Simulation summary

With r²SCAN molecular dynamics, we obtain for the recoil ejection of GeH from the surface of H-passivated 2×1 Ge(100) surface with each dimer atom capped by a single H (kick 25° from the outward normal at a random open azimuth to GeH as a whole, 3 Ge-Ge bonds to the surface, Ge 1.45 Å below the highest atom, 1.28 nm² cell at 0 K, one trajectory at 7.703 eV recoil) a maximum magnitude of the restoring force acting on the outgoing GeH of 3.81 eV/Å, a Δz(GeH) at peak force of 0.980 Å, a polar emission angle of GeH on clearing the surface of 34 deg, a surface-parallel component of the GeH translational energy at escape of 0.27 eV, a kinetic energy of GeH in its center-of-mass frame as it clears the surface of 0.40 eV and an E_kin of the slab at the instant the ejected GeH clears the surface of 0.31 eV.